transition-state theory on r2SCAN+rVV10 (no better than guessing on published processes) gives the initial uptake of bis(cyclopentadienyl)dimethylhafnium with no inhibitor on amorphous Si3N4 with 4.3 NH2 and 4.3 NH per nm² versus amorphous SiO2 with 4.1 OH per nm² (precursor at 10 Pa) (remark: this method missed its lab check on sticking probabilities; first steps on ideal surfaces, not a film's selectivity; one patch of a glass that a learned potential made; the slab has a lower form; this approach missed its lab check on selectivity) a log10 of the Si3N4/SiO2 uptake rate ratio at 150 °C of -8.1, a log10 of the Si3N4/SiO2 uptake rate ratio at 250 °C of -7.9 and a log10 of the Si3N4/SiO2 uptake rate ratio at 350 °C of -7.4.